First-principles data

TiNb2B4 (titanium niobium boride) in Immm, orthorhombic; r²SCAN; optical reflectivity R at 450 nm 48 %; optical reflectivity R at 550 nm 50 %; optical reflectivity R at 633 nm 54 %; optical reflectivity R at 650 nm 54 %
Ba2PdPt4Sn3 intermetallic in P-4m2, tetragonal; r²SCAN; optical reflectivity R at 450 nm 42 %; optical reflectivity R at 550 nm 56 %; optical reflectivity R at 633 nm 52 %; optical reflectivity R at 650 nm 51 %
CaNiSb (calcium nickel antimonide) in I4_1md, tetragonal; r²SCAN; optical reflectivity R at 450 nm 35 %; optical reflectivity R at 550 nm 46 %; optical reflectivity R at 633 nm 54 %; optical reflectivity R at 650 nm 56 %
La3Pd5Si (lanthanum palladium silicide) in Imma, orthorhombic; r²SCAN; optical reflectivity R at 450 nm 45 %; optical reflectivity R at 550 nm 50 %; optical reflectivity R at 633 nm 50 %; optical reflectivity R at 650 nm 51 %
Ba2 C1 Ru2 Si2 in C2/m, monoclinic; r²SCAN; optical reflectivity R at 450 nm 39 %; optical reflectivity R at 550 nm 38 %; optical reflectivity R at 633 nm 37 %; optical reflectivity R at 650 nm 37 %
Ni3CuAl2 intermetallic in Cmmm, orthorhombic; r²SCAN; optical reflectivity R at 450 nm 44 %; optical reflectivity R at 550 nm 56 %; optical reflectivity R at 633 nm 61 %; optical reflectivity R at 650 nm 63 %
MgAgAuGa intermetallic in F-43m, cubic; r²SCAN; optical reflectivity R at 450 nm 70 %; optical reflectivity R at 550 nm 65 %; optical reflectivity R at 633 nm 61 %; optical reflectivity R at 650 nm 60 %
TaPt6Cu intermetallic in P4/mmm, tetragonal; r²SCAN; optical reflectivity R at 450 nm 67 %; optical reflectivity R at 550 nm 65 %; optical reflectivity R at 633 nm 61 %; optical reflectivity R at 650 nm 60 %
Rb3Li2ZnF9 (rubidium lithium zinc fluoride) in P-3m1, trigonal; r²SCAN; optical reflectivity R at 450 nm 20 %; optical reflectivity R at 550 nm 5 %; optical reflectivity R at 633 nm 1 %; optical reflectivity R at 650 nm 1 %
Er6Zn23Ge (erbium zinc germanide) in Fm-3m, cubic; r²SCAN; optical reflectivity R at 450 nm 55 %; optical reflectivity R at 550 nm 59 %; optical reflectivity R at 633 nm 60 %; optical reflectivity R at 650 nm 60 %
Pd3SnTe (palladium tin telluride) in Pmc2_1, orthorhombic; r²SCAN; optical reflectivity R at 450 nm 47 %; optical reflectivity R at 550 nm 57 %; optical reflectivity R at 633 nm 62 %; optical reflectivity R at 650 nm 63 %
SrLa4In5 intermetallic in P4/mmm, tetragonal; r²SCAN; optical reflectivity R at 450 nm 59 %; optical reflectivity R at 550 nm 62 %; optical reflectivity R at 633 nm 60 %; optical reflectivity R at 650 nm 59 %
MgRh3B (magnesium rhodium boride) in P6_3/mmc, hexagonal; r²SCAN; optical reflectivity R at 450 nm 60 %; optical reflectivity R at 550 nm 63 %; optical reflectivity R at 633 nm 63 %; optical reflectivity R at 650 nm 62 %
CaAg2In intermetallic in P6_3/mmc, hexagonal; r²SCAN; optical reflectivity R at 450 nm 50 %; optical reflectivity R at 550 nm 55 %; optical reflectivity R at 633 nm 76 %; optical reflectivity R at 650 nm 77 %
As1 B2 Rh5 Sc2 in P4/mbm, tetragonal; r²SCAN; optical reflectivity R at 450 nm 48 %; optical reflectivity R at 550 nm 51 %; optical reflectivity R at 633 nm 51 %; optical reflectivity R at 650 nm 51 %
Y2ScAlC (yttrium scandium aluminum carbide) in P4/mmm, tetragonal; r²SCAN; optical reflectivity R at 450 nm 54 %; optical reflectivity R at 550 nm 48 %; optical reflectivity R at 633 nm 47 %; optical reflectivity R at 650 nm 46 %